Q: What does PBEsol on rescaled r²SCAN geometries give for an isolated 1.08 nm thick (0001) slab of Os (P6₃/mmc, no. 194) (5 atomic layers thick, top surface covered by an ordered hydrogen overlayer at 7.7 atoms nm⁻², T = 300 K, current ∥ [11̄00]) (remark: not checked against measurements)?
A: The ballistic Landauer conductance per width is 20.2 G₀/nm, the Sharvin conductance per unit cross section GSh/A is 1.45 ×10¹⁵ S/m², the conductance per unit cross section relative to bulk in the ballistic limit is 1.28, the conductivity ratio σ/σ_bulk assuming equal, constant relaxation times is 0.906 and the ballistic conductance ratio G/G_clean (same crystallographic direction) is 0.918.

Q: What does r2SCAN meta-GGA give for Lu on Hf's site next to S on O's site in monoclinic HfO2 (P21/c) (in its lowest form at each charge) (remark: not checked against measurements)?
A: The lowest principal elastic dipole moment at charge +3 and EF = Ev (positive sign: defect expands the lattice) is 6.7 eV, the intermediate principal component of the defect elastic dipole in charge state +3, Fermi energy at the valence-band maximum, positive for a defect that expands the host is 20.0 eV and the P_max(q = +3, EF = E_VBM), largest eigenvalue of the elastic dipole tensor (positive = expansion) is 22.4 eV.

Task: estimate the r²SCAN+rVV10 result for the band of the bend of CH bonded to two C and Ir (mixed with the twist of CH2 bonded to two C; the 3rd highest in wavenumber of 8 such; one mode per cell) at the reacting site after the step O-H* + Ir(EtCp)(cod) → O-Ir(cod)* + EtCpH (cod = 1,5-cyclooctadiene) on hydroxylated α-cristobalite SiO₂(101) (single silanols, 4.9 OH/nm²) (cell area 1.6 nm²) (remark: such values missed their lab check in r2SCAN+rVV10; the product may have lower forms).
Answer: harmonic frequency 1187 cm^-1

Task: estimate the r2SCAN meta-GGA result for NiSi2 (Fm-3m) (fluorite-type structure, in tension along [100], other stresses relaxed).
Answer: volume change at 1% tensile strain 0.2 %, volume change at 2.5% tensile strain 0.5 %, volume change at 5% tensile strain 1.0 %, volume change at 7.5% tensile strain 1.7 %, volume change at 10% tensile strain 2.6 % and volume change at 12.5% tensile strain 3.5 %